Task: estimate the DFT (r2SCAN) result for an O atom (neighbours Zn at 1.92 Å (which has 4 O), In at 2.05 Å (5 O), In at 2.12 Å (5 O); 2.47 Å from the defect) at an O vacancy (charge +2; the missing O was bonded to 3 In; nearest metals In at 2.2 Å, In at 2.4 Å, In at 2.7 Å, Zn at 2.9 Å and In at 3.4 Å) in amorphous oxide of In and Zn in the atomic ratio 5:1 (remark: such values missed their lab check; a learned potential made the glass; the sign means little, as η is near 1).
Answer: quadrupole coupling C_Q of ¹⁷O 2.77 MHz and field-gradient asymmetry η 0.89

Task: estimate the LAK on r2SCAN geometries result for an O atom (bonded to 1 In and 2 Ga; 2.70 Å from the defect) at an O vacancy holding one H (charge +1; as H on metal; the missing O was bonded to 1 In and 2 Ga; nearest metals Ga at 1.7 Å, Ga at 1.8 Å, In at 2.6 Å, Ga at 3.3 Å and In at 3.7 Å) in amorphous oxide of In and Ga in the atomic ratio 1:5 (remark: such values missed their lab check; a learned potential made the glass).
Answer: quadrupole coupling C_Q of ¹⁷O 3.95 MHz

Q: What does LAK on r2SCAN geometries give for an O atom (bonded to 2 Ga and 1 Zn; 3.86 Å from the defect) at an O vacancy with one H 2.5 Å away (charge -1; as H on metal; the missing O was bonded to 2 In, 1 Ga and 1 Zn; the metals nearest to the vacant site are In at 1.8 Å, In at 1.9 Å, Ga at 2.3 Å, Zn at 2.5 Å and Zn at 3.7 Å) in amorphous In-Ga-Zn-O (In:Ga:Zn = 1:3:2) (remark: such values missed their lab check; a learned potential made the glass; metals trap two of the electrons, and in HSE06 such forms are almost never as stable as charge +1)?
A: The quadrupole coupling C_Q of ¹⁷O is -2.63 MHz.

Q: What does DFT (r2SCAN) give for an O atom (bonded to 3 Ga; 2.71 Å from the defect) at an O vacancy with one H 2.2 Å away (charge -1; as H on metal; the missing O was bonded to 2 Ga and 1 Zn; the metals nearest to the vacant site are Ga at 1.2 Å, Zn at 1.9 Å, Ga at 2.4 Å, Ga at 2.7 Å and Zn at 3.1 Å) in amorphous oxide of Ga and Zn in the atomic ratio 2:1 (remark: such values missed their lab check; a learned potential made the glass; metals trap two of the electrons)?
A: The quadrupole coupling C_Q of ¹⁷O is 6.40 MHz and the field-gradient asymmetry η is 0.24.